apatite-type Ba5(AsO4)3Cl, absolute temperature 300 K
functional: r²SCAN
phonon frequency at which cumulative κ_lat reaches 50% of the total: 31 cm⁻¹
phonon frequency at which cumulative κ_lat reaches 90% of the total: 94 cm⁻¹

α-SnS in Pnma, absolute temperature 300 K
functional: r²SCAN+rVV10
phonon frequency at which cumulative κ_lat reaches 50% of the total: 49 cm⁻¹
phonon frequency at which cumulative κ_lat reaches 90% of the total: 107 cm⁻¹

YN in P63/mmc, absolute temperature 600 K
functional: r²SCAN
phonon frequency at which cumulative κ_lat reaches 50% of the total: 93 cm⁻¹
phonon frequency at which cumulative κ_lat reaches 90% of the total: 194 cm⁻¹

Zn(OH)F in Pnma, absolute temperature 300 K
functional: r²SCAN
phonon frequency at which cumulative κ_lat reaches 50% of the total: 63 cm⁻¹
phonon frequency at which cumulative κ_lat reaches 90% of the total: 173 cm⁻¹

Zn3Al2SeS5 in R3, at 600 K
functional: r²SCAN
phonon frequency at which cumulative κ_lat reaches 50% of the total: 40 cm⁻¹
phonon frequency at which cumulative κ_lat reaches 90% of the total: 77 cm⁻¹

Ca4As2Se in Fd-3m, absolute temperature 300 K
functional: r²SCAN+rVV10
phonon frequency at which cumulative κ_lat reaches 50% of the total: 39 cm⁻¹
phonon frequency at which cumulative κ_lat reaches 90% of the total: 111 cm⁻¹

spinel ZnAl2S4, absolute temperature 600 K
functional: r²SCAN
phonon frequency at which cumulative κ_lat reaches 50% of the total: 63 cm⁻¹
phonon frequency at which cumulative κ_lat reaches 90% of the total: 191 cm⁻¹

NbP2S6 in P1, at 300 K
functional: r²SCAN+rVV10
phonon frequency at which cumulative κ_lat reaches 50% of the total: 44 cm⁻¹
phonon frequency at which cumulative κ_lat reaches 90% of the total: 86 cm⁻¹

Ag3TaTe4 in P-43m, at 600 K
functional: r²SCAN+rVV10
phonon frequency at which cumulative κ_lat reaches 50% of the total: 15 cm⁻¹
phonon frequency at which cumulative κ_lat reaches 90% of the total: 36 cm⁻¹

Mo2C in P-31m, absolute temperature 600 K
functional: r²SCAN
phonon frequency at which cumulative κ_lat reaches 50% of the total: 104 cm⁻¹
phonon frequency at which cumulative κ_lat reaches 90% of the total: 210 cm⁻¹

MgNiSnO4 in Imma, absolute temperature 300 K
functional: r²SCAN+U
phonon frequency at which cumulative κ_lat reaches 50% of the total: 65 cm⁻¹
phonon frequency at which cumulative κ_lat reaches 90% of the total: 152 cm⁻¹

Ba3AlP3 in Cmce, absolute temperature 600 K
functional: r²SCAN+rVV10
phonon frequency at which cumulative κ_lat reaches 50% of the total: 30 cm⁻¹
phonon frequency at which cumulative κ_lat reaches 90% of the total: 77 cm⁻¹

La2CrSbO7 in Imma, at 300 K
functional: r²SCAN+U
phonon frequency at which cumulative κ_lat reaches 50% of the total: 60 cm⁻¹
phonon frequency at which cumulative κ_lat reaches 90% of the total: 201 cm⁻¹

NaCaIrH6 in F-43m, absolute temperature 300 K
functional: r²SCAN
phonon frequency at which cumulative κ_lat reaches 50% of the total: 62 cm⁻¹
phonon frequency at which cumulative κ_lat reaches 90% of the total: 151 cm⁻¹

ZnInGaO4 in Cmcm, absolute temperature 300 K
functional: r²SCAN
phonon frequency at which cumulative κ_lat reaches 50% of the total: 74 cm⁻¹
phonon frequency at which cumulative κ_lat reaches 90% of the total: 189 cm⁻¹

SrCaMgAsP in Cmc21, absolute temperature 600 K
functional: r²SCAN+rVV10
phonon frequency at which cumulative κ_lat reaches 50% of the total: 51 cm⁻¹
phonon frequency at which cumulative κ_lat reaches 90% of the total: 140 cm⁻¹

double perovskite La2CoFeO6 in R-3, absolute temperature 600 K
functional: r²SCAN+U
phonon frequency at which cumulative κ_lat reaches 50% of the total: 95 cm⁻¹
phonon frequency at which cumulative κ_lat reaches 90% of the total: 369 cm⁻¹

AgInGeSe4 in I-4, absolute temperature 600 K
functional: r²SCAN+rVV10
phonon frequency at which cumulative κ_lat reaches 50% of the total: 24 cm⁻¹
phonon frequency at which cumulative κ_lat reaches 90% of the total: 50 cm⁻¹

Rb3PS4 in Pnma, absolute temperature 300 K
functional: r²SCAN+rVV10
phonon frequency at which cumulative κ_lat reaches 50% of the total: 28 cm⁻¹
phonon frequency at which cumulative κ_lat reaches 90% of the total: 83 cm⁻¹

PtCrSnO6 in P42nm, absolute temperature 300 K
functional: r²SCAN
phonon frequency at which cumulative κ_lat reaches 50% of the total: 78 cm⁻¹
phonon frequency at which cumulative κ_lat reaches 90% of the total: 159 cm⁻¹

MgCr5Se8 in F-43m, at 300 K
functional: r²SCAN
phonon frequency at which cumulative κ_lat reaches 50% of the total: 44 cm⁻¹
phonon frequency at which cumulative κ_lat reaches 90% of the total: 107 cm⁻¹

AuRhSnS3 in Cmcm, absolute temperature 300 K
functional: r²SCAN
phonon frequency at which cumulative κ_lat reaches 50% of the total: 36 cm⁻¹
phonon frequency at which cumulative κ_lat reaches 90% of the total: 193 cm⁻¹

KYbS2 in R-3m, at 300 K
functional: r²SCAN
phonon frequency at which cumulative κ_lat reaches 50% of the total: 65 cm⁻¹
phonon frequency at which cumulative κ_lat reaches 90% of the total: 97 cm⁻¹

La4O4Se3 in Amm2, absolute temperature 600 K
functional: r²SCAN
phonon frequency at which cumulative κ_lat reaches 50% of the total: 52 cm⁻¹
phonon frequency at which cumulative κ_lat reaches 90% of the total: 291 cm⁻¹

MnUO4 in Imma, absolute temperature 300 K
functional: r²SCAN+U
phonon frequency at which cumulative κ_lat reaches 50% of the total: 70 cm⁻¹
phonon frequency at which cumulative κ_lat reaches 90% of the total: 298 cm⁻¹

MnGeSe3 in R-3, absolute temperature 600 K
functional: r²SCAN+rVV10
phonon frequency at which cumulative κ_lat reaches 50% of the total: 46 cm⁻¹
phonon frequency at which cumulative κ_lat reaches 90% of the total: 77 cm⁻¹

CeMnAsO in P4/nmm, absolute temperature 300 K
functional: r²SCAN
phonon frequency at which cumulative κ_lat reaches 50% of the total: 60 cm⁻¹
phonon frequency at which cumulative κ_lat reaches 90% of the total: 223 cm⁻¹

Mn2Pd3O8 in C2/m, absolute temperature 600 K
functional: r²SCAN+U
phonon frequency at which cumulative κ_lat reaches 50% of the total: 64 cm⁻¹
phonon frequency at which cumulative κ_lat reaches 90% of the total: 159 cm⁻¹

Cs4FeO3 in P-1, absolute temperature 300 K
functional: r²SCAN+U+rVV10
phonon frequency at which cumulative κ_lat reaches 50% of the total: 25 cm⁻¹
phonon frequency at which cumulative κ_lat reaches 90% of the total: 86 cm⁻¹

SrLaMo2O8 in I-4, absolute temperature 300 K
functional: r²SCAN+U
phonon frequency at which cumulative κ_lat reaches 50% of the total: 52 cm⁻¹
phonon frequency at which cumulative κ_lat reaches 90% of the total: 159 cm⁻¹

BaAl4As2O12 in I4/m, absolute temperature 600 K
functional: r²SCAN
phonon frequency at which cumulative κ_lat reaches 50% of the total: 80 cm⁻¹
phonon frequency at which cumulative κ_lat reaches 90% of the total: 321 cm⁻¹

BaMgF4 in Cmc21, absolute temperature 300 K
functional: r²SCAN
phonon frequency at which cumulative κ_lat reaches 50% of the total: 43 cm⁻¹
phonon frequency at which cumulative κ_lat reaches 90% of the total: 276 cm⁻¹